Simulation summary

Compound  Case  Theory  Remark  Thermodynamic charge transition level ε(-1/-2) referenced to the In<sub>0.5</sub>Ga<sub>0.5</sub>As valence band maximum [eV]  Depth of the (-1/-2) level below the In<sub>0.5</sub>Ga<sub>0.5</sub>As conduction band minimum [eV]  E(-1/-2) − E<sub>V</sub>, with E<sub>V</sub> of amorphous Al<sub>2</sub>O<sub>3</sub> [eV]  Thermodynamic transition level (-1/-2), energy below the conduction band minimum of amorphous Al<sub>2</sub>O<sub>3</sub> [eV]
interstitial O near the interface of Al2O3 on cation-terminated In0.5Ga0.5As(001)  0.7 Å into the In0.5Ga0.5As from interface 2, the lower cation-terminated (001) face of In0.5Ga0.5As against Al2O3, bonded to 1 Al + 1 Ga + 1 In at charge 0, bonded to 1 Al + 1 Ga at charge -2  HSE06 hybrid DFT  one site in one model; a metastable level; the defect moves or rebonds away from this site; not converged with the cell's size; this method missed its lab check  0.24  0.28  2.21  3.23